Crystal  Case  Functional  Remark  ¹¹⁵In NQCC (C_Q) [MHz]
amorphous InGaZnO4 (cooled at 270 K/ps)  In atom (bonded to 6 O; 2.68 Å from the defect) at interstitial H (charge +1; as a hydroxyl; nearest metals Zn at 2.4 Å, Zn at 2.6 Å, In at 2.7 Å, Ga at 3.0 Å and In at 3.0 Å)  HSE06 on r2SCAN geometries  such values missed their lab check, which had only other elements; a learned potential made the glass; includes a lasting rearrangement of the glass  201